DFT results

Compound & Symmetry & Case & Theory & Remark & Surface formation energy [J/m2] \\
\hline
tetragonal CuNiCoTi & P4mm, No. 99 & (1 1 0)-oriented surface, slab thickness = 8.4 Å & mBEEF & doubtful: it includes the strain energy of another functional's geometry & 1.90 \\
beta-RbCO$_2$ & - & (0 1 0)-oriented surface, slab thickness = 11.3 Å & HSE06 hybrid DFT & doubtful: it includes the strain energy of another functional's geometry & 1.65 \\
tetragonal AlHf$_2$ & I4/mcm, No. 140 & (1 0 0)-oriented surface, slab thickness = 13.5 Å & r2SCAN meta-GGA & - & 2.19 \\
rhombohedral B$_5$SbAs$_4$ & R3m, No. 160 & (11$\bar{2}$0)-oriented surface, slab thickness = 3.4 Å & PET-OMat-S (machine-learned potential) & - & 0.98 \\
Ti2MoSb & P4/mmm & (110) surface, 12.0 Å film & HSE06 hybrid DFT & doubtful: it includes the strain energy of another functional's geometry & 1.47 \\
rhombohedral Al$_3$Ag$_4$ & R3m, No. 160 & (11$\bar{2}$0)-oriented surface, slab thickness = 7.3 Å & DFT-LDA & doubtful: it includes the strain energy of another functional's geometry & 1.33 \\
tetragonal Bi$_2$Ni$_2$HfMg & I$\bar{4}$2d, No. 122 & (1 1 0)-oriented surface, slab thickness = 6.5 Å & DFT (PBEsol) & - & 1.28 \\
Zr2ZnIn & I4/mmm & (100) surface, 4.3 Å film & DFT (PBEsol) & - & 1.57 \\
rhombohedral Sn$_3$Pt$_2$ & R$\bar{3}$c, No. 167 & (11$\bar{2}$0)-oriented surface, slab thickness = 10.2 Å & r2SCAN+SOC & doubtful: it includes the strain energy of another functional's geometry & 1.00 \\
hexagonal AlAgCo$_2$ & P$\bar{6}$m2, No. 187 & (11$\bar{2}$0)-oriented surface, slab thickness = 6.7 Å & DFT (PBEsol) & - & 1.71 \\
monoclinic TaBiO$_4$ & Cm, No. 8 & (0 1 0)-oriented surface, slab thickness = 7.9 Å & PET-OMAD-S (machine-learned potential) & - & 0.52 \\
Mg2Zn3S2Te3 & R3m & (11-20) surface, 6.3 Å film & HSE06 hybrid DFT & - & 0.32 \\
tetragonal ZnAgYLa & P4mm, No. 99 & (1 1 0)-oriented surface, slab thickness = 10.2 Å & WC & doubtful: it includes the strain energy of another functional's geometry & 1.19 \\
tetragonal ZnAgTi$_4$ & P4/mmm, No. 123 & (1 1 0)-oriented surface, slab thickness = 6.2 Å & SevenNet-l3i5 (machine-learned potential) & - & 1.35 \\
ferrous pseudobrookite (Ti$_2$FeO$_5$) & - & (0 0 1)-oriented surface, slab thickness = 15.0 Å & r2SCAN+rVV10 & doubtful: it includes the strain energy of another functional's geometry & 1.42 \\
orthorhombic MoV$_3$ & Cmcm, No. 63 & (1 1 0)-oriented surface, slab thickness = 4.9 Å & r2SCAN+D3(BJ)-ATM & - & 3.25 \\
hexagonal NiHfP & P6$_3$/mmc, No. 194 & (11$\bar{2}$0)-oriented surface, slab thickness = 3.7 Å & MS-PBEl & doubtful: it includes the strain energy of another functional's geometry & 2.01 \\
orthorhombic CuNi$_2$Ti & Pmmn, No. 59 & (0 0 1)-oriented surface, slab thickness = 8.7 Å & EAM (force field) & - & 1.73 \\
tetragonal Al$_5$CuCo$_4$ & P4/mmm, No. 123 & (1 1 0)-oriented surface, slab thickness = 8.0 Å & HSE06 hybrid DFT & doubtful: it includes the strain energy of another functional's geometry & 2.22 \\
tetragonal SnAgBaNaSe$_4$ & I$\bar{4}$, No. 82 & (1 0 0)-oriented surface, slab thickness = 14.8 Å & DFT (PBEsol) & - & 0.26 \\
CsRbHOCl & Cm & (010) surface, 10.8 Å film & DFT (PBEsol) & - & 0.35 \\
tetragonal Au$_2$InSb & P4/mmm, No. 123 & (1 1 0)-oriented surface, slab thickness = 8.4 Å & PET-MAD-S 1.6 (machine-learned potential) & - & 0.38 \\
monoclinic NiFeSe$_4$ & P2$_1$/c, No. 14 & (0 1 0)-oriented surface, slab thickness = 11.6 Å & BEEF-vdW & doubtful: it includes the strain energy of another functional's geometry & 0.39 \\
Ti3Nb3GeSi2 & P-62m & (10-10) surface, 5.9 Å film & MACE-MPA-0 (machine-learned potential) & - & 2.38 \\